Calculated properties

formula & method & height of Zn above the clean surface's top atoms [Å] & displacement of Zn from the lattice site [Å] & distance from Zn to the nearest Si [Å] & distance from Zn to the nearest Ta [Å] & Bader charge of Zn [e] & largest displacement of a host atom [Å] \\
\hline
Zn_Si in TaSi2(10-12) (Si termination, depth 0.4 Å) & rev-vdW-DF2 & -0.18 & 0.23 & 2.62 & 2.79 & -0.09 & 0.11 \\